formula, case, theory, remark, mean bond distance of the stretching bonds [Å]
α-cristobalite SiO₂(101) surface with 4.9 single silanol groups per nm², "band of the Si-O stretch of OH bonded to Si (mixed with the bend of OH bonded to Si; motion of the slab's own bonds; the lower in wavenumber of 2 such; 2 modes per cell) at the reacting site after the step O-HfBr3* + H2O → O-HfBr2(OH)* + HBr (earlier: HfBr4 binds at O-H and loses Br as HBr), cell area 1.6 nm²", GGA-PBEsol, the product may have lower forms, 1.647